With r2SCAN+rVV10, we obtain for a surface O atom (bonded to Si, and to Mo of the adsorbate; 0.4 Å below the adsorbate-free surface's top heavy atom) beside the adsorbed product of the step O-Mo(NMe2)3* + H2O → O-Mo(NMe2)2(OH)* + HNMe2 (earlier: Mo(NMe2)4 binds at O-H and loses NMe2 as HNMe2) on hydroxylated α-cristobalite SiO2(101) (single silanols, 4.9 OH/nm²) (surface coverage 0.61 nm⁻²) (remark: not fully relaxed in its magnetic state; the product may have lower forms) a bond distance R(O–Si) of 1.60 Å and an O–Mo bond length to the adsorbate of 1.92 Å.